DFT results

Task: estimate the HISS result for a C vacancy near the interface of SiO2 on 4H-SiC(1-100) (5.6 Å into the 4H-SiC from interface 1, at a site bonded to 4 Si) (remark: one site in one model; the same calculation in HSE06 missed its lab check).
Answer: thermodynamic transition level ε(+2/+1) relative to the 4H-SiC valence band maximum 1.80 eV and thermodynamic transition level ε(+1/0) relative to the 4H-SiC valence band maximum 2.04 eV